Simulation summary

Compound & Theory & Band offset VBM(MgI$_{2}$) − VBM(CuInSe$_{2}$) [eV] & Band offset CBM(MgI$_{2}$) − CBM(CuInSe$_{2}$) [eV] \\
\hline
trigonal MgI$_{2}$ (0001)/tetragonal CuInSe$_{2}$ (101) heterojunction & r2SCAN+rVV10 with HSE06 band edges & -1.07 & 2.33 \\